First-principles data

* diamond cubic silicon in #227, v_Si–Ga_Si, charge 0, spin 1/2, about Cs symmetry, nucleus: Si with 4 Si at 2.36 Å, 5.92 Å from the atom with the most spin: DFT-HSE06 (remark: the isotropic part lacks core polarization) isotropic hyperfine interaction with the ²⁹Si nucleus -10.6 MHz, anisotropic HF interaction constant b for ²⁹Si (defined by A∥ = a + 2b) -1.58 MHz